First-principles data

Calculations on C$_{49}$-TiSi$_{2}$ on Si (111), with interfacial Sn with r2SCAN yield an interface energy of 1.39 J/m². Calculations on WIr$_{3}$ on N-terminated diamond (001) with r2SCAN yield an interface energy of 4.70 J/m². With r2SCAN, we obtain for VSi$_{2}$ on CdTe (001) an interface energy of 1.62 J/m². With r2SCAN, we obtain for TaGe2 on H-terminated diamond(111) an interface energy of 0.81 J/m². With r2SCAN, we obtain for WGe2 on InGaAs2(001) an interface energy of 1.38 J/m². With r2SCAN, we obtain for TiRe on c-BN (110) an interface energy of 3.14 J/m². With r2SCAN, we obtain for HfSi$_{2}$ on Si (001), with interfacial Zn an interface energy of 1.11 J/m². Calculations on VRh on diamond (001) with r2SCAN yield an interface energy of 3.46 J/m².